Computed values

Q: What does r²SCAN+rVV10 give for a Pbcn Hf0.5Zr0.5O2 (111) slab in vacuum (8 cation layers) (indexing cell: 4.9 × 5.7 × 5.2 Å, cation order: alternating Hf/Zr planes, adsorbates: none) (remark: not checked against measurements; it may have no barrier to the lower form; only metastable)?
A: The average bond length d_avg of O coordinated to 2 metal atoms at the surface with higher E_vac is 1.98 angstrom, the mean net atomic charge from Bader analysis for oxygen bonded to 2 cations at the surface with the higher vacuum energy level is -1.26 e, the average bond length d_avg of O coordinated to 3 metal atoms at the surface with higher E_vac is 2.13 angstrom and the mean net atomic charge from Bader analysis for oxygen bonded to 3 cations at the surface with the higher vacuum energy level is -1.36 e.